Within DFT-LDA, the (100) surface of TaNbAsP [Imm2] (8.3 Å film) is found to have a ⟨dNN⟩ of 2.471 angstrom, a geometric slab thickness excluding atomic radii of 6.893 angstrom and a shortest interatomic distance of 2.342 angstrom.
Within optB88-vdW, a P substitutional on Se in a sheet of TiSSe (on 1 of 12 sublattice sites) is found to have a work function φ of 5.83 eV.
SnGe2Se3 [Cm, no. 8] was studied in HSEsol, where its computed smallest valence-to-conduction band gap at the same k-point equals 0.408 eV.
Within PBE+D3(BJ), LiMg2Ag [Fm-3m] is found to have a mean density of states in a window of roughly ±0.4 eV centred on EF of 0.327 states/eV per atom.